DFT results

crystal  symmetry  functional  result
SrBe2H6  C2/m  DFT-r2SCAN  hydrogen 1s occupation number per atom 1.2; hydrogen 1s band centre (filled states only, valence band top at zero) -2.08 eV
V₂Pd₉Ga  P4/mmm  DFT-r2SCAN  vanadium 3d occupation number per atom 3.6; V 3d-band center vs. E_F (occupied states) -2.05 eV; palladium 4d occupation number per atom 9.3; Pd 4d-band center vs. E_F (occupied states) -3.03 eV; gallium 4s occupation number per atom 1.3; Ga 4s-band center vs. E_F (occupied states) -6.40 eV
NH₄MgBr₃  P6₃  r2SCAN+rVV10  nitrogen 2p occupation number per atom 4.2; nitrogen 2p band centre (filled states only, valence band top at zero) -7.86 eV; hydrogen 1s occupation number per atom 0.5; hydrogen 1s band centre (filled states only, valence band top at zero) -7.86 eV; bromine 4p occupation number per atom 5.7; bromine 4p band centre (filled states only, valence band top at zero) -1.17 eV
Ba2CrPuO6  Fm-3m  r2SCAN+U  plutonium 5f occupation number per atom 4.7; plutonium 5f band centre (filled states only, valence band top at zero) -2.21 eV; oxygen 2p occupation number per atom 4.9; oxygen 2p band centre (filled states only, valence band top at zero) -2.69 eV
AgScS2  R3m  DFT-r2SCAN  silver 4d occupation number per atom 9.9; silver 4d band centre (filled states only, valence band top at zero) -2.83 eV; scandium 3d occupation number per atom 1.6; sulfur 3p occupation number per atom 4.9; sulfur 3p band centre (filled states only, valence band top at zero) -2.54 eV
Sc4Te5S  C2/m  r2SCAN+rVV10  sulfur 3p occupation number per atom 4.9; S 3p-band center vs. E_F (occupied states) -4.62 eV
La3Cu4Sn2Ge2  Immm  DFT-r2SCAN  germanium 4p occupation number per atom 3.0; Ge 4p-band center vs. E_F (occupied states) -2.33 eV
Ca(HF₂)₂  Fddd  DFT-r2SCAN  hydrogen 1s occupation number per atom 0.3; hydrogen 1s band centre (filled states only, valence band top at zero) -5.07 eV; fluorine 2p occupation number per atom 5.7; fluorine 2p band centre (filled states only, valence band top at zero) -1.28 eV
CsCrP₂O₂Se₄S  C2  r2SCAN+rVV10  cesium 5p occupation number per atom 6.0; cesium 5p band centre (filled states only, valence band top at zero) -9.29 eV; chromium 3d occupation number per atom 4.5; chromium 3d band centre (filled states only, valence band top at zero) -1.67 eV; phosphorus 3p occupation number per atom 1.9; phosphorus 3p band centre (filled states only, valence band top at zero) -5.92 eV
Ti₃Ru₂  P4/mmm  DFT-r2SCAN  titanium 3d occupation number per atom 2.8; Ti 3d-band center vs. E_F (occupied states) -2.04 eV; ruthenium 4d occupation number per atom 7.4; Ru 4d-band center vs. E_F (occupied states) -2.94 eV
VCuZn₆  P4/mmm  DFT-r2SCAN  vanadium 3d occupation number per atom 4.3; V 3d-band center vs. E_F (occupied states) -1.49 eV; copper 3d occupation number per atom 9.8; Cu 3d-band center vs. E_F (occupied states) -3.53 eV; zinc 3d occupation number per atom 10; Zn 3d-band center vs. E_F (occupied states) -7.76 eV
BaPb₅Te₆  C2/m  r2SCAN+rVV10  barium 5p occupation number per atom 6.0; barium 5p band centre (filled states only, valence band top at zero) -12.95 eV; lead 6s occupation number per atom 2.0; lead 6s band centre (filled states only, valence band top at zero) -7.30 eV; lead 6p occupation number per atom 1.8; tellurium 5s occupation number per atom 1.8
La₂CoN₃  Immm  DFT-r2SCAN  nitrogen 2p occupation number per atom 4.0; N 2p-band center vs. E_F (occupied states) -2.61 eV
Ba₆N₃Se  P2₁/m  r2SCAN+rVV10  barium 5p occupation number per atom 5.9; Ba 5p-band center vs. E_F (occupied states) -13.52 eV; nitrogen 2p occupation number per atom 4.7; N 2p-band center vs. E_F (occupied states) -1.57 eV; selenium 4p occupation number per atom 5.3; Se 4p-band center vs. E_F (occupied states) -2.99 eV
CaMnGa₄  Pmma  DFT-r2SCAN  manganese 3d occupation number per atom 5.8; Mn 3d-band center vs. E_F (occupied states) -2.48 eV; gallium 4s occupation number per atom 1.2; Ga 4s-band center vs. E_F (occupied states) -6.17 eV; gallium 4p occupation number per atom 2.3; Ga 4p-band center vs. E_F (occupied states) -3.28 eV
MoFeRh₆  P4/mmm  DFT-r2SCAN  molybdenum 4d occupation number per atom 5.0; Mo 4d-band center vs. E_F (occupied states) -3.42 eV; iron 3d occupation number per atom 6.4; Fe 3d-band center vs. E_F (occupied states) -3.81 eV; rhodium 4d occupation number per atom 8.2; Rh 4d-band center vs. E_F (occupied states) -3.07 eV
C₁₁H₁₃N₅O₅  P1  r2SCAN+rVV10  carbon 2p occupation number per atom 2.4; carbon 2p band centre (filled states only, valence band top at zero) -5.66 eV; hydrogen 1s occupation number per atom 0.6; hydrogen 1s band centre (filled states only, valence band top at zero) -5.89 eV; oxygen 2p occupation number per atom 4.7; oxygen 2p band centre (filled states only, valence band top at zero) -3.27 eV
Hf4AuZn  P4/mmm  DFT-r2SCAN  hafnium 5d occupation number per atom 3.1; Hf 5d-band center vs. E_F (occupied states) -1.91 eV; gold 5d occupation number per atom 9.5; Au 5d-band center vs. E_F (occupied states) -5.48 eV; zinc 3d occupation number per atom 9.9; Zn 3d-band center vs. E_F (occupied states) -7.44 eV
Rb₄ScSbCl₁₂  P4/mmm  r2SCAN+rVV10  rubidium 4p occupation number per atom 6.0; rubidium 4p band centre (filled states only, valence band top at zero) -8.90 eV; scandium 3d occupation number per atom 1.5; antimony 5s occupation number per atom 1.3; antimony 5s band centre (filled states only, valence band top at zero) -11.14 eV; antimony 5p occupation number per atom 2.2
LiVO(PO4)  Pnma  r2SCAN+U  vanadium 3d occupation number per atom 3.0; vanadium 3d band centre (filled states only, valence band top at zero) -3.49 eV; phosphorus 3p occupation number per atom 1.0; phosphorus 3p band centre (filled states only, valence band top at zero) -6.37 eV; oxygen 2p occupation number per atom 5.0; oxygen 2p band centre (filled states only, valence band top at zero) -4.01 eV
Rb₂PaI₅Cl  I4mm  r2SCAN+rVV10  rubidium 4p occupation number per atom 6.0; rubidium 4p band centre (filled states only, valence band top at zero) -11.88 eV; protactinium 6d occupation number per atom 2.4; protactinium 5f occupation number per atom 1.9; protactinium 5f band centre (filled states only, valence band top at zero) -1.06 eV; iodine 5p occupation number per atom 5.3
Cs2NiIrO6  P-3m1  r2SCAN+U  cesium 5p occupation number per atom 6.0; cesium 5p band centre (filled states only, valence band top at zero) -6.56 eV; nickel 3d occupation number per atom 8.0; nickel 3d band centre (filled states only, valence band top at zero) -3.92 eV; iridium 5d occupation number per atom 6.1; iridium 5d band centre (filled states only, valence band top at zero) -4.68 eV
SbPO2F6  P-1  r2SCAN+rVV10  oxygen 2p occupation number per atom 5.0; oxygen 2p band centre (filled states only, valence band top at zero) -2.33 eV; fluorine 2p occupation number per atom 5.5; fluorine 2p band centre (filled states only, valence band top at zero) -2.31 eV
YIrCuSi₂  I-4m2  DFT-r2SCAN  yttrium 4d occupation number per atom 2.2; Y 4d-band center vs. E_F (occupied states) -2.94 eV; iridium 5d occupation number per atom 8.2; Ir 5d-band center vs. E_F (occupied states) -3.46 eV; copper 3d occupation number per atom 9.7; Cu 3d-band center vs. E_F (occupied states) -3.86 eV
WO₂IBr  Cc  r2SCAN+rVV10  tungsten 5d occupation number per atom 3.4; tungsten 5d band centre (filled states only, valence band top at zero) -4.98 eV; oxygen 2p occupation number per atom 4.7; oxygen 2p band centre (filled states only, valence band top at zero) -4.72 eV; iodine 5p occupation number per atom 5.1; iodine 5p band centre (filled states only, valence band top at zero) -1.73 eV
TiNb₂Ga₄  I4/mmm  DFT-r2SCAN  gallium 4p occupation number per atom 2.2; Ga 4p-band center vs. E_F (occupied states) -3.44 eV
RuIn₄  Im-3m  DFT-r2SCAN  ruthenium 4d occupation number per atom 7.5; Ru 4d-band center vs. E_F (occupied states) -2.76 eV; indium 5s occupation number per atom 1.1; In 5s-band center vs. E_F (occupied states) -6.11 eV; indium 5p occupation number per atom 1.9; In 5p-band center vs. E_F (occupied states) -3.54 eV
SrMgPdAg  R3m  DFT-r2SCAN  palladium 4d occupation number per atom 9.7; Pd 4d-band center vs. E_F (occupied states) -2.70 eV; silver 4d occupation number per atom 9.9; Ag 4d-band center vs. E_F (occupied states) -5.20 eV
Sc₂S₃  P-1  DFT-r2SCAN  scandium 3d occupation number per atom 1.6; sulfur 3p occupation number per atom 4.8; sulfur 3p band centre (filled states only, valence band top at zero) -2.22 eV
Pt₂ZrAl  P6₃/mmc  DFT-r2SCAN  zirconium 4d occupation number per atom 2.9; Zr 4d-band center vs. E_F (occupied states) -2.78 eV; platinum 5d occupation number per atom 8.9; Pt 5d-band center vs. E_F (occupied states) -3.93 eV; aluminum 3p occupation number per atom 2.4; Al 3p-band center vs. E_F (occupied states) -3.49 eV
SrFeTeO₆  P-31c  r2SCAN+U  oxygen 2p occupation number per atom 5.0; oxygen 2p band centre (filled states only, valence band top at zero) -2.87 eV
Ca₂Au₄Ga₃Ge  P-4m2  DFT-r2SCAN  germanium 4s occupation number per atom 1.6; Ge 4s-band center vs. E_F (occupied states) -8.59 eV; germanium 4p occupation number per atom 3.1; Ge 4p-band center vs. E_F (occupied states) -3.49 eV